Calculated properties

With HSE06 ΔSCF on r2SCAN+rVV10 geometries, we obtain for an O atom (in C9H17N2O3Zr; bonded to C and O; accepting an H bond from O; one of 2 alike) of the adsorbed product of the step O-Zr(C5H5)(NMe2)2* + O3 → O-Zr(NMe2)2(C5H5O3)* (earlier: ZrCp(NMe2)3 binds at O-H and loses NMe2 as HNMe2) on α-cristobalite SiO2(101) with 4.9 Q³ silanols/nm² (at a coverage of 0.61/nm²) (remark: its lab check passed, but had no case like this; the product may have lower forms; less sure, as electrons probably drifted into a level that the hole pulls down) an O 1s BE (vs. E_vac of the adsorbate-free surface, one-point calibration to experiment) of 539.60 eV and a ΔBE(O 1s) vs. the substrate peak of 1.64 eV.